Q: What does r2SCAN+rVV10 give for Sr2Si5N8 [No. 9]?
A: The average volume per atom is 12.4 Å^3/atom.

Q: What does DFT (r2SCAN) give for TiCu2Ga7 [I4/mmm]?
A: The G-modulus is 36 GPa and the E-modulus is 96 GPa.

Q: What does DFT (r2SCAN) give for a neutral V(Ag) center in SnInAgSe2S2 [No. 74] (Ag-rich)?
A: The formation energy E_f is 1.32 eV.

Q: What does DFT (r2SCAN) give for Ir16Y7SbO48 [No. 162]?
A: The G-modulus is 59 GPa and the E-modulus is 155 GPa.

Q: What does DFT (r2SCAN) give for VRu8Si7 [Pm-3m]?
A: The calculated electronic band gap is 0.00 eV.

Q: What does DFT (r2SCAN) give for Li2SrHf2N4 [R-3m]?
A: The ΔHf is -1.46 eV per atom.

Q: What does r2SCAN+rVV10 give for Zr3Si3TeSe2 [No. 59]?
A: The average volume per atom is 19.9 Å^3/atom.

Task: estimate the vdW-DF3-opt2 result for 2H-WS2.
Answer: exfoliation energy 23.8 meV/Å²